{"compound": "Pd2Ni2Al", "space_group": "I4/mmm, no. 139", "method": "PET-OMat-S (machine-learned potential)", "K_0 [GPa]": 167}
{"compound": "CsK2Ag3C6", "space_group": "C2/m, no. 12", "system": "lattice parameters set to RbK2Ag3C6 values", "method": "HSE06", "nearest-neighbor distance averaged over all atoms [Å]": 1.897, "average nearest-neighbor distance at the 8-coordinate Cs site [Å]": 3.251}
{"compound": "Sc7P3", "space_group": "P63mc", "method": "PBEsol", "calculated energy gap [eV]": 0.00}
{"compound": "Ta2ReTe3S3", "space_group": "Cm, no. 8", "method": "LDA", "calculated energy gap [eV]": 0.00}
{"compound": "ZrTaSi3C5", "space_group": "Cm, no. 8", "method": "PBEsol", "near-Fermi-level density of states (DOS, window half-width ≈ 0.2 eV) [states/eV per atom]": 0.216}
{"compound": "Rb2CaMgSb2", "space_group": "P-4m2, no. 115", "method": "r2SCAN", "average electron effective mass [m0]": 0.19}
{"compound": "W2Mo3Ni", "space_group": "Pmmm, no. 47", "method": "WC", "near-Fermi-level density of states (DOS, window half-width ≈ 0.2 eV) [states/eV per atom]": 1.052}
{"compound": "IrPd2", "space_group": "I4/mmm, no. 139", "method": "PET-OMat-S (machine-learned potential)", "C44 [GPa]": 98.80, "Poisson's ratio ν_H in the Hill approximation": 0.330, "polycrystalline longitudinal elastic wave velocity v_l [km/s]": 4.496, "transverse sound velocity v_t of the polycrystalline aggregate [km/s]": 2.265, "Debye temperature from elastic constants [K]": 306.8}
{"compound": "CaS2C2O6F6", "space_group": "R-3, no. 148", "system": "biaxial ε_∥ = +2.4%, (0001) plane", "method": "PBEsol+D3", "calculated energy gap [eV]": 6.95}
{"compound": "alpha-MnMoO4-type chromium orthovanadate", "measured": "CrVO4 (Cmcm): ordered moment = 2.1 μB (for Cr, 4.2 K)", "method": "PBEsol", "maximum site-projected spin moment [μB]": 2.602}
{"compound": "CrAsS4", "space_group": "C2/m", "system": "started as C2/m (form 2)", "method": "r2SCAN", "remark": "doubtful: it includes the strain energy of another functional's geometry", "E − E(C2/m, form 1) [meV/atom]": 19.85}
{"compound": "SrMgAg2Au3", "space_group": "C2, no. 5", "system": "lattice parameters set to CaMgAg2Au3 values", "method": "MACE-MPA-0 (machine-learned potential)", "K_0 [GPa]": 85}